LiYbCu2P2 (space group P-3m1), (10-10) surface, 3.4 Å film by DFT (PBEsol) => work function 4.39 eV
SrInP, (100) film, about 7 Å thick (on the ordered crystal's own axes), with Ca for the outermost Sr by DFT (PBEsol) => work function 4.05 eV
LiYbPb, (11-20) film, about 10 Å thick, with Na for the outermost Li by r2SCAN meta-GGA => work function 2.97 eV
fluorite PaO₂, (110) surface plane, 7.6 Å film by r²SCAN-L => work function 2.21 eV